We ran r²SCAN on NaCoSi2O6 (space group P4_32_12, No. 96) and found that its volume is 13.5 Å^3/atom.
We ran r²SCAN on CsSr2H5 (space group I4/mcm, No. 140) and found that its volume is 21.2 Å^3/atom.